Simulation summary

compound & space group & case & method & formation energy [eV per atom] \\
\hline
GeSi2P4 & C2 & - & r²SCAN+rVV10 & -0.10 \\
BeMg4Si5F30 & P1 & - & r2SCAN & -3.55 \\
LaHfO6As & P-1 & - & r²SCAN+rVV10 & -2.95 \\
NbPdO4 & P2_1/c & no spin & r2SCAN & -1.86 \\